First-principles data

Q: What does mBEEF give for intermetallic Mn3Pb (#99) (remark: doubtful: it includes the strain energy of another functional's geometry)?
A: The formation energy per atom is 0.1 eV/atom.

Q: What does r2SCAN-L give for Ge3Si4C3 (Cm) (+1.5% biaxial strain in the (100) plane, other dimensions held)?
A: The density of electronic states g(E) within roughly 0.2 eV on either side of the Fermi level is 0.084 states/eV per atom.

Q: What does SevenNet-l3i5 (machine-learned potential) give for Mn6BGe2 (#189) (+1% uniaxial strain along [11-20])?
A: The average volume per atom is 11 Å^3/atom.

Task: estimate the HSE06 result for Cs3RbK2P2 (P3m1).
Answer: calculated direct gap Eg,dir 0.867 eV

Task: estimate the r²SCAN result for Rb3NbO8 (I-42m).
Answer: c33 49.08 GPa, c44 10.91 GPa, Hill-averaged Poisson ratio 0.302, polycrystalline longitudinal sound velocity 3.733 km s⁻¹, transverse acoustic velocity vT in polycrystalline form 1.989 km s⁻¹ and elastic Debye temperature θD 258.6 K

Q: What does vdW-DF3-opt2 give for Sr4PdCuZn2 (P-6) (remark: doubtful: it includes the strain energy of another functional's geometry)?
A: The ΔE vs. P-6m2 order is 0.557 meV atom⁻¹.

Task: estimate the HSE06 result for intermetallic Nb2In (#139).
Answer: calculated band gap 0.0 eV

Q: What does PBEsol give for ordered Sr2CaSn0.5Ge0.5S4 (#12)?
A: The effective mass of electrons is 0.43 m_0.

Task: estimate the PBEsol+DMFT result for ZrMoSi (zirconium molybdenum silicide) (#62).
Answer: calculated band gap 0.0 eV

Q: What does PBEsol give for ordered Sc2Cd0.5Zn0.5Cu (#166)?
A: The B0 is 88 GPa.

Q: What does HSE06 give for InGa3Al2As2Sb4 (#1) (P1 order with 43% unlike pairs)?
A: The total energy with respect to the P1 configuration with 50% unlike-atom pairs is 6.870 meV atom⁻¹.

Task: estimate the r²SCAN result for AlSiTaO6 (#102).
Answer: formation energy per atom -3.1 eV/atom

Q: What does LAK give for CsVAs2O7 (#5) (+4.5% biaxial strain in the (010) plane, other dimensions held)?
A: The magnetic moment per atom is 0.2 μB/atom.

Q: What does GLLB-SC give for a 2D form of ordered In0.5Ga0.5S0.5Se0.5 (+0.75% biaxial strain in its plane)?
A: The effective mass of electrons is 0.38 m_0.

Q: What does PET-OMat-S (machine-learned potential) give for Hf4AgIn3 (I4/mmm) (+2% biaxial strain in the (100) plane)?
A: The average volume per atom is 21 Å^3/atom.

Task: estimate the HSE06 result for intermetallic AuCuZn4 (#12).
Answer: calculated band gap 0.0 eV

Q: What does vdW-DF-cx give for GaNi6Si (gallium nickel silicide) (#123)?
A: The magnetic moment per atom is 0.1 μB/atom.

Q: What does r²SCAN give for Bi2Sb2STe5 (P2/m) (+1.5% biaxial strain in the (001) plane, other dimensions held)?
A: The calculated direct gap Eg,dir is 0.310 eV.

Q: What does HSE06 give for CsKRhF6 (P3m1) (+4.5% shear strain between [0001] and [1-100])?
A: The calculated band gap is 2.2 eV.

Task: estimate the MACE-MPA-0 (machine-learned potential) result for intermetallic Zr4Co4AlSn (#12).
Answer: shear modulus (VRH average) 40.61 GPa, isotropic Young's modulus in the Voigt–Reuss–Hill (VRH) scheme 111.1 GPa, Hill-averaged Poisson ratio 0.368, polycrystalline longitudinal sound velocity 5.117 km s⁻¹, transverse acoustic velocity vT in polycrystalline form 2.338 km s⁻¹ and elastic Debye temperature θD 307.0 K

Task: estimate the PBEsol result for Ni2AuIn2 (P3m1) (at 8 GPa).
Answer: average volume per atom 16 Å^3/atom

Task: estimate the PBEsol result for Ca2Sn4BiSb3 (calcium tin bismuth antimonide) (#6) (at 2 GPa).
Answer: longest Bi–neighbour distance in the first coordination sphere 3.656 Å and volume change -3.907 %

Task: estimate the PET-OMAD-S (machine-learned potential) result for CsRbPtH4 (I-4m2) (+2% uniaxial strain along [100], other dimensions held).
Answer: energy difference ΔE with respect to the unstrained lattice 0.498 meV atom⁻¹ and axial stress under uniaxial loading (tensile positive) 0.363 GPa

Task: estimate the PET-OMAD-S (machine-learned potential) result for Zn4S2SeTe (Pm) (-2.4% biaxial strain in the (001) plane, other dimensions held).
Answer: energy difference ΔE with respect to the unstrained lattice 12.59 meV atom⁻¹ and half-trace of the in-plane stress tensor (compression negative) -4.000 GPa